Task: estimate the SevenNet-l3i5 (machine-learned potential) result for Ba2CdO3 (I4/mmm).
Answer: mean atomic volume 19.9 Å^3/atom

Task: estimate the PET-OMat-S (machine-learned potential) result for Hf2TiPd4P4 (Pm) (-2.25% uniaxial strain along [001], other dimensions held).
Answer: ΔE vs. the undeformed cell 6.752 meV/atom and uniaxial tensile stress (negative in compression) -6.026 GPa

Task: estimate the r2SCAN result for hexagonal MgNi2Al (P6_3/mmc, No. 194).
Answer: S-wave velocity of the polycrystalline material 3.242 km s⁻¹ and Debye temperature Θ_D from the average sound velocity 448.3 K

Task: estimate the PBEsol result for trigonal SiC (P3m1, No. 156) ((11-20) plane strained biaxially by +1%).
Answer: m_e* 0.35 m_0
Experiment gives unstrained SiC (phase not stated) an electron mass of 0.6 m_e (mean value).